{"formula": "γ-ZrH", "sg": "P42/mmc", "xc": "WC", "electronic density of states near the Fermi level (within about 0.4 eV) [states/eV per atom]": 0.565}
{"formula": "LiCN4H2O", "case": "atomically thin sheet", "xc": "hybrid DFT (HSE06)", "ionisation energy [eV]": 6.4}
{"formula": "AgSbTe2(0 1 0) slab", "sg": "C2/m", "case": "8.6 Å film", "xc": "revTPSS", "CBM depth below vacuum [eV]": 4.1}
{"formula": "MgZnHfO4", "sg": "Cm", "xc": "DFT-PBEsol", "hole effective mass (harmonic mean over directions) [m0]": 1.098, "formation energy referenced to the C2/m phases of Zn2HfO4 and Mg2HfO4 [meV/atom]": 3.559}
{"formula": "Ti6O7", "sg": "C2/m", "xc": "r²SCAN+D3(BJ)-ATM", "electronic density of states near the Fermi level (within about 0.4 eV) [states/eV per atom]": 0.386}
{"formula": "Ag2O3", "sg": "Fdd2", "case": "Ag-site Pd (Pd_Ag), 1 in 12", "xc": "hybrid DFT (HSE06)", "computed widest DOS gap near the Fermi level E_F [eV]": 1.507, "computed ε(lowest unoccupied) − ε(highest occupied) [eV]": 1.507, "total magnetic moment per cell [μB]": 1, "largest on-site spin moment [μB]": 0.580}
{"formula": "Mo2VNb", "sg": "Fm-3m", "xc": "DFT-PBEsol", "electronic density of states near the Fermi level (within about 0.4 eV) [states/eV per atom]": 0.728}
{"formula": "CrMo3", "sg": "P4/mmm", "xc": "PET-OMat-S (machine-learned potential)", "formation energy from the elements [eV per atom]": 0.1}
{"formula": "Co2CaB2N(1 0 0) slab", "sg": "I4/mmm", "case": "5.1 Å film", "xc": "DFT (r2SCAN)", "electronic density of states near the Fermi level (within about 0.2 eV) [states/eV per atom]": 0.372, "degree of spin polarisation around E_F [%]": -13.81, "largest on-site spin moment [μB]": 1.306}
{"formula": "Sn2HfSiO8", "sg": "Immm", "case": "neutral Sn monovacancy (V_Sn), 24-atom cell", "xc": "DFT-PBEsol", "remark": "doubtful: the moment doesn't fit the electron count, so bands are partly filled on this k-mesh", "total magnetic moment per cell [μB]": 2.462, "largest on-site spin moment [μB]": 0.416}
{"formula": "Mo2WHfSi8", "sg": "Cmmm", "case": "neutral H interstitial defect (H_i), 24-atom cell", "xc": "DFT (r2SCAN)", "electronic density of states near the Fermi level (within about 0.4 eV) [states/eV per atom]": 0.193}
{"formula": "trirutile VTa2O6", "case": "vanadium-site Ru (Ru_V), 1 in 4", "xc": "DFT (r2SCAN)", "remark": "not the ground state", "lattice constant a [Å]": 4.793, "lattice parameter c [Å]": 9.035, "average bond length at the dopant site (6 nearest neighbors) [Å]": 2.103, "volume change per atom [%]": 0.052}
{"formula": "K2AgNiBr6", "sg": "R-3", "xc": "mBEEF", "electronic density of states near the Fermi level (within about 0.2 eV) [states/eV per atom]": 0.137, "degree of spin polarisation around E_F [%]": 99.96, "largest on-site spin moment [μB]": 1.164}
{"formula": "GaSc2Y2N5", "sg": "R3m", "case": "neutral native N interstitial (N_i), 30-atom cell, from the pure elements", "xc": "DFT (r2SCAN)", "defect formation enthalpy ΔH_f [eV]": 2.3}
{"formula": "Bi5La3Mg", "sg": "P6_3/mcm", "case": "Bi-site Cd (Cd_Bi) (8-fold site), 1 in 20", "xc": "hybrid DFT (HSE06)", "electronic density of states near the Fermi level (within about 0.4 eV) [states/eV per atom]": 0.459}
{"formula": "TaLaGe", "case": "(100) slab, about 8 Å thick (on the ordered crystal's own axes), with Sc for the outermost La", "xc": "DFT-PBEsol", "nearest-neighbor distance averaged over all atoms [Å]": 2.754, "thickness d from the bottommost to the topmost atom [Å]": 6.224, "nearest-neighbour separation between a substitutional atom and the host film [Å]": 2.806}